Simulation summary

We ran RPA@r²SCAN on zinc-blende MgO and found that its energy relative to the P63/mmc structure is 88.83 meV/atom.

We ran hybrid DFT (HSE06) on MgCN2 (R-3m, rhombohedral) (remark: doubtful: it includes the strain energy of another functional's geometry) and found that its energy relative to the P63/mmc structure is -0.84 meV/atom.

We ran hybrid DFT (HSE06) on Ti2InN (R3m, rhombohedral) (remark: doubtful: it includes the strain energy of another functional's geometry) and found that its energy relative to the P63/mmc structure is 25.12 meV/atom.

When Hf2CS (R-3m, rhombohedral) is calculated with OFR2 (remark: doubtful: it includes the strain energy of another functional's geometry), the energy relative to the P63/mmc structure is 90.33 meV/atom.